At the rSCAN level, trigonal IrLiCs2Br6 (space group P-3m1) shows a theoretical lowest direct bandgap of 2.155 eV. At the HSE12s+SOC level, the (10-10) trigonal Zn2CdSe3 surface (space group P31m) (thickness t = 6.1 Å) shows a theoretical lowest direct bandgap of 2.836 eV. According to revTPSS, the (010) orthorhombic Hg2MgS3 surface (space group Imm2) (thickness t = 18.4 Å) has a theoretical lowest direct bandgap of 1.069 eV. According to PBEsol, the (100) orthorhombic ZnMgS2 surface (space group Pnma) (thickness t = 9.4 Å) has a theoretical lowest direct bandgap of 2.172 eV. At the HSE06 level, the (010) monoclinic CdMgSSe surface (space group Pm) (thickness t = 6.2 Å) shows a theoretical lowest direct bandgap of 3.188 eV. According to HSE06+D3(BJ), monoclinic ZrHf4Se8Te2 (space group Cm) has a theoretical lowest direct bandgap of 0.513 eV. At the LDA level, the (100) monoclinic InTlSe surface (space group C2/m) (thickness t = 5.4 Å) shows a theoretical lowest direct bandgap of 1.169 eV. According to r2SCAN, the (100) tetragonal AlIn2As2Sb surface (space group I-4m2) (thickness t = 8.6 Å) has a theoretical lowest direct bandgap of 1.036 eV. According to HSE06, the (010) monoclinic In5P2As2Sb surface (space group Cm) (thickness t = 4.3 Å) has a theoretical lowest direct bandgap of 2.336 eV. At the HSE06 level, the (10-10) hexagonal Zn2BeSTe2 surface (space group P6_3mc) (thickness t = 10.4 Å) shows a theoretical lowest direct bandgap of 2.240 eV. According to PBEsol, the (110) orthorhombic Fr2Se3 surface (space group Cmc2_1) (thickness t = 6.5 Å) has a theoretical lowest direct bandgap of 1.303 eV. According to HSEsol, the (010) orthorhombic ZnCd4S5 surface (space group Imm2) (thickness t = 10.2 Å) has a theoretical lowest direct bandgap of 2.564 eV.